Computed values

one Ni atom on free-standing monolayer 1H-WS2 with a vacancy of one W and three of its S neighbours (cut from the upper face)
functional: r2SCAN+rVV10
remark: this method missed its lab check
binding energy at the global-minimum site with respect to the free atom, positive if bound: 5.32 eV
saddle-point energy for permeation relative to the free atom: -5.25 eV
ΔE at the most stable site vs. bulk Ni: -0.48 eV
transition-state energy of through-layer migration, bulk nickel as reference: -0.40 eV
energy at the global minimum site vs. adatom on the pristine sheet: -2.33 eV
transition-state energy for passing through the sheet, relative to an adatom on the pristine sheet: -2.25 eV